Simulation summary

Calculations on MoRe5B2 (space group Cm) (no spin) with r2SCAN yield a V/N of 12 Å³ per atom.
Calculations on LiBi2AuSe4 (space group C2/c) with r2SCAN yield a V/N of 26 Å³ per atom.
Calculations on cubic titanium iridium boride Ti$_2$Ir$_6$B (space group Fm$\bar{3}$m) with r2SCAN yield a V/N of 14 Å³ per atom.
Calculations on orthorhombic IrPSe (space group Pca2$_1$) with rev-vdW-DF2 yield a V/N of 17 Å³ per atom.